[DFT (r2SCAN)] Ba₂ZnAl [R3m]: density of states within about 0.4 eV of the Fermi level = 0.975 states/eV per atom
[hybrid DFT (HSE06)] LaCoN₃ [P-1]: calculated widest gap near the Fermi level = 1.430 eV, calculated gap between filled and empty levels = 1.430 eV